DFT results

BEEF-vdW predicts that the Cu1 Pd3 (0001) surface (P63/mmc) (8.9 Å thick layer) has a surface energy σ of 1.3 J/m².
DFT (LDA) predicts that the Au1 In4 Pd1 (101) surface (P4/mmm) (14.9 Å thick layer) (remark: doubtful: it includes the strain energy of another functional's geometry) has a surface energy σ of 0.9 J/m².
DFT (r2SCAN) gives the F6 Ga1 Ni1 (10-10) surface (R-3) (5.6 Å thick layer) a surface energy σ of 0.7 J/m².
HISS gives the Ag1 C2 Nb4 Sn1 (11-20) surface (P-6m2) (6.3 Å thick layer) (remark: doubtful: it includes the strain energy of another functional's geometry) a surface energy σ of 2.3 J/m².
MACE-MPA-0 (machine-learned potential) gives the Ca1 Cu1 Sc1 Se3 (010) surface (P21/m) (7.7 Å thick layer) a surface energy σ of 0.6 J/m².
DFT (PBEsol) predicts that the Ge3 Ni1 Pt5 (010) surface (Amm2) (11.5 Å thick layer) has a surface energy σ of 1.5 J/m².
DFT (r2SCAN) gives the (11-20) surface of LiRuO3 (R3c) (7.5 Å film) (remark: doubtful: it includes the strain energy of another functional's geometry) a surface energy σ of 1.2 J/m².
SG4 predicts that the copper germanium sulfide (010) surface (Imm2) (16.5 Å thick layer) (remark: doubtful: it includes the strain energy of another functional's geometry) has a surface energy σ of 0.3 J/m².
CHGNet 0.3.0 (machine-learned potential) gives the hexagonal close-packed nickel (10-11) surface (3.7 Å thick layer) a surface energy σ of 2.0 J/m². As measured, Ni (Fm-3m) has a mean surface energy of 1.82 J/m².
PBEsol+D3(BJ)-ATM gives the Cu2 P2 U1 (11-20) surface (P-3m1) (5.8 Å thick layer) (remark: doubtful: it includes the strain energy of another functional's geometry) a surface energy σ of 2.0 J/m².
DFT (r2SCAN) predicts that the (110) surface of Y3Ru2Zn (P4/mmm) (4.8 Å film) has a surface energy σ of 1.3 J/m².
PET-MAD-S 1.6 (machine-learned potential) gives the Br5 Cs2 I1 Ti1 (100) surface (I4mm) (11.5 Å thick layer) a surface energy σ of 0.1 J/m².
hybrid DFT (HSE06) gives the Au1 Pd3 Sb6 Sn2 (0001) surface (R-3) (11.3 Å thick layer) (remark: doubtful: it includes the strain energy of another functional's geometry) a surface energy σ of 0.6 J/m².
DFT (PBEsol) predicts that the As1 Se3 Tl1 (100) surface (P21) (19.1 Å thick layer) has a surface energy σ of 0.3 J/m².
DFT (r2SCAN) predicts that the S4 Se1 Sr5 (100) surface (C2/m) (12.3 Å thick layer) has a surface energy σ of 1.2 J/m².
DFT (LDA) predicts that the (110) surface of TiRuIrAl (F-43m) (6.4 Å film) (remark: doubtful: it includes the strain energy of another functional's geometry) has a surface energy σ of 2.9 J/m².
PET-OMat-S (machine-learned potential) predicts that the Cr5 V4 (110) surface (I4/mmm) (12.2 Å thick layer) has a surface energy σ of 2.8 J/m².
r²SCAN+SOC gives the Sn2 Ta1 (0001) surface (P6222) (4.9 Å thick layer) (remark: doubtful: it includes the strain energy of another functional's geometry) a surface energy σ of 1.1 J/m².
DFT (r2SCAN) gives the Ir1 Pt1 (100) surface (P4/nmm) (8.2 Å thick layer) a surface energy σ of 2.6 J/m².
MACE-MPA-0 (machine-learned potential) predicts that the (010) surface of Pb4SnSSe4 (C2/m) (4.3 Å film) has a surface energy σ of 0.1 J/m².
DFT (r2SCAN) gives the As1 Ca2 H1 (100) surface (P4/nmm) (8.7 Å thick layer) a surface energy σ of 0.7 J/m².
hybrid DFT (HSE06) gives the As1 Hf1 (001) surface (Cmcm) (4.4 Å thick layer) (remark: doubtful: it includes the strain energy of another functional's geometry) a surface energy σ of 1.3 J/m².
MACE-MPA-0 (machine-learned potential) gives the scandium niobate (110) surface (C2/c) (9.0 Å thick layer) a surface energy σ of 0.8 J/m².
DFT (LDA) gives the (001) surface of AgBS2 (C2/c) (6.9 Å film) (remark: doubtful: it includes the strain energy of another functional's geometry) a surface energy σ of 0.5 J/m².
hybrid DFT (HSE06) gives the Cu1 Ta5 (110) surface (C2/m) (12.8 Å thick layer) (remark: doubtful: it includes the strain energy of another functional's geometry) a surface energy σ of 2.8 J/m².
DFT (r2SCAN) gives the C6 Ti1 Zr5 (100) surface (C2/m) (13.8 Å thick layer) a surface energy σ of 1.6 J/m².
DFT (PBEsol) gives the nickel(II) telluride (100) surface (I4/m) (4.5 Å thick layer) a surface energy σ of 0.6 J/m².
DFT (r2SCAN) predicts that the Cu2 Pt3 (10-11) surface (R-3m) (9.4 Å thick layer) has a surface energy σ of 2.0 J/m².
DFT (PBEsol) gives the Co2 Ga3 Ni1 (10-10) surface (P-3m1) (10.5 Å thick layer) a surface energy σ of 1.8 J/m².
r²SCAN+rVV10 predicts that the Co1 Ge2 Hf3 (100) surface (Pnma) (10.5 Å thick layer) has a surface energy σ of 2.1 J/m².
DFT (PBEsol) predicts that the Ir1 Pt8 (001) surface (I4/mmm) (5.8 Å thick layer) has a surface energy σ of 2.3 J/m².
r²SCAN+rVV10 gives the Ga1 In1 O6 W1 (100) surface (P-421m) (7.0 Å thick layer) a surface energy σ of 1.3 J/m².